DFT results

Formula	Symmetry	System	Functional	N↑ − N↓ in the atom's Voronoi cell [electrons]
N2OSi2	Cmc21	C_N-N_O complex, charge +1, spin 1/2, about C1 symmetry, nucleus: Si with 1 O at 1.64 Å, 2 N at 1.70 to 1.71 Å and 1 C at 2.02 Å, 3.15 Å from the atom with the most spin	PBEsol on HSE06 geometries	0.053